DFT (PBEsol) gives a supported Rh_6 cluster on bare RuO2(110) (most stable configuration found, no reaction with the surface) (remark: the same calculation in r2SCAN+rVV10 missed its lab check; includes a change of the slab's own moment; the slab's magnetism may be an artefact) an energy gain per atom on clustering of isolated adatoms (positive if clustering is favourable) of 1.20 eV and an energy required to detach a single atom from the cluster onto the bare surface as an isolated adatom of 1.01 eV.
RPBE predicts that a 6-atom Pt cluster on TiN(111), with a full layer of NH in the places of the next N (lowest form found, unreacted with the surface) (remark: the same calculation in r2SCAN+rVV10 missed its lab check; a lower flat form between the capping groups may have been missed; a larger cell may hold a lower, longer shape; rests on an intact structure that is metastable against reacting with the surface; an idealized termination) has an energy gain per atom on clustering of isolated adatoms (positive if clustering is favourable) of 1.68 eV, an energy required to detach a single atom from the cluster onto the bare surface as an isolated adatom of 2.23 eV, a fragmentation energy into adsorbed clusters of 4 and 2 atoms of 3.26 eV and a fragmentation energy into adsorbed clusters of 3 and 3 atoms of 2.17 eV.
DFT (PBEsol) predicts that the Mo_3 cluster on W(110) with a 1/2 ML (2×1) O overlayer in threefold hollows (best structure found, including reacted configurations) (remark: the same calculation in r2SCAN+rVV10 missed its lab check; it reacts with the surface, and a lower structure may well be missing) has an energy gain per atom on clustering of isolated adatoms (positive if clustering is favourable) of 1.53 eV, an energy per atom relative to the bulk metal of 0.86 eV and a binding energy per atom relative to free atoms (positive = bound) of 6.25 eV.
rev-vdW-DF2 predicts that Cu_2 on Si(100)-(2×1) fully terminated by H at one H per dimer atom (most stable configuration found, no reaction with the surface) (remark: the same calculation in r2SCAN+rVV10 missed its lab check; an atom lies within the surface; includes the cost of raising sunken adatoms to the surface) has an energy gain per atom on clustering of isolated adatoms (positive if clustering is favourable) of 0.41 eV and an energy required to detach a single atom from the cluster onto the bare surface as an isolated adatom of 0.81 eV.
DFT (PBEsol) gives a 6-atom Pd cluster on monolayer h-BN (lowest form found, unreacted with the surface) (remark: the same calculation in r2SCAN+rVV10 missed its lab check; the program warned about an electronic state) an energy gain per atom on clustering of isolated adatoms (positive if clustering is favourable) of 1.18 eV, an energy required to detach a single atom from the cluster onto the bare surface as an isolated adatom of 1.65 eV, an energy per atom relative to the bulk metal of 1.91 eV, a binding energy per atom relative to free atoms (positive = bound) of 2.54 eV, a fragmentation energy into adsorbed clusters of 4 and 2 atoms of 2.52 eV and a fragmentation energy into adsorbed clusters of 3 and 3 atoms of 3.50 eV.
rev-vdW-DF2 gives a 2-atom cobalt nucleus on the surface of monolayer WS2 (most stable configuration found, no reaction with the surface) (remark: the same calculation in r2SCAN+rVV10 missed its lab check; rests on an intact structure that is metastable against reacting with the surface) an energy gain per atom on clustering of isolated adatoms (positive if clustering is favourable) of 0.27 eV, an energy required to detach a single atom from the cluster onto the bare surface as an isolated adatom of 0.55 eV, an energy per atom relative to the bulk metal of 2.39 eV and a binding energy per atom relative to free atoms (positive = bound) of 2.78 eV.
RPBE predicts that a 3-atom Ru cluster on θ-TaN(0001), with a full layer of NH in the places of the next N (lowest form found, unreacted with the surface) (remark: the same calculation in r2SCAN+rVV10 missed its lab check; rests on an intact structure that is metastable against reacting with the surface; an idealized termination) has an energy gain per atom on clustering of isolated adatoms (positive if clustering is favourable) of 0.94 eV, an energy required to detach a single atom from the cluster onto the bare surface as an isolated adatom of 1.66 eV, an energy per atom relative to the bulk metal of 3.22 eV and a binding energy per atom relative to free atoms (positive = bound) of 2.75 eV.
RPBE predicts that Cu_6 cluster adsorbed on Rh(111) (most stable configuration found, no reaction with the surface) (remark: the same calculation in r2SCAN+rVV10 missed its lab check) has an energy gain per atom on clustering of isolated adatoms (positive if clustering is favourable) of 0.32 eV, an energy required to detach a single atom from the cluster onto the bare surface as an isolated adatom of 0.47 eV, an energy per atom relative to the bulk metal of 0.14 eV, a binding energy per atom relative to free atoms (positive = bound) of 2.90 eV, a fragmentation energy into adsorbed clusters of 4 and 2 atoms of 0.71 eV and a fragmentation energy into adsorbed clusters of 3 and 3 atoms of 0.65 eV.
DFT (PBEsol) gives W6 adsorbed on the fluorinated α-Al2O3(0001) surface with 15.3 bridging F atoms per nm² (most stable configuration found, no reaction with the surface) (remark: the same calculation in r2SCAN+rVV10 missed its lab check; rests on an intact structure that is metastable against reacting with the surface) an energy gain per atom on clustering of isolated adatoms (positive if clustering is favourable) of 5.20 eV, an energy required to detach a single atom from the cluster onto the bare surface as an isolated adatom of 6.80 eV, an energy per atom relative to the bulk metal of 3.93 eV, a binding energy per atom relative to free atoms (positive = bound) of 5.21 eV, a fragmentation energy into adsorbed clusters of 4 and 2 atoms of 8.42 eV and a fragmentation energy into adsorbed clusters of 3 and 3 atoms of 8.71 eV.
DFT (PBEsol) predicts that a supported Rh_5 cluster on bare AlN(10-10) (most stable configuration found, no reaction with the surface) (remark: the same calculation in r2SCAN+rVV10 missed its lab check; a larger cell may hold a lower, longer shape) has an energy gain per atom on clustering of isolated adatoms (positive if clustering is favourable) of 0.94 eV, an energy required to detach a single atom from the cluster onto the bare surface as an isolated adatom of 1.54 eV, an energy per atom relative to the bulk metal of 1.65 eV, a binding energy per atom relative to free atoms (positive = bound) of 5.02 eV and a fragmentation energy into adsorbed clusters of 3 and 2 atoms of 1.36 eV.
r2SCAN+rVV10 gives 6-atom Ir cluster on the Ir(111) surface (most stable configuration found, no reaction with the surface) (remark: this method missed its lab check) an energy gain per atom on clustering of isolated adatoms (positive if clustering is favourable) of 1.04 eV, an energy per atom relative to the bulk metal of 1.12 eV, a binding energy per atom relative to free atoms (positive = bound) of 6.46 eV and a fragmentation energy into adsorbed clusters of 3 and 3 atoms of 2.35 eV.
RPBE predicts that 6-atom Pt cluster on clean W2N(001) in the tetragonal β-Mo2N structure type (most stable configuration found, no reaction with the surface) (remark: the same calculation in r2SCAN+rVV10 missed its lab check; rests on an intact structure that is metastable against reacting with the surface; a cluster reacted with the surface in this method; the surface is metastable, as it has a lower form) has an energy gain per atom on clustering of isolated adatoms (positive if clustering is favourable) of -0.14 eV, an energy required to detach a single atom from the cluster onto the bare surface as an isolated adatom of -0.01 eV, an energy per atom relative to the bulk metal of -0.58 eV, a binding energy per atom relative to free atoms (positive = bound) of 5.41 eV and a fragmentation energy into adsorbed clusters of 3 and 3 atoms of 1.28 eV.